formula & symmetry & theory & remark & ΔE_mix vs. R-3m K2SeBr3Cl3 and R-3m Rb2SeBr3Cl3 [meV atom⁻¹] \\
\hline
Rb3KSe2Br6Cl6 & R3m, rhombohedral & SevenNet-l3i5 (machine-learned potential) & doubtful: it includes the strain energy of another functional's geometry & 0.508 \\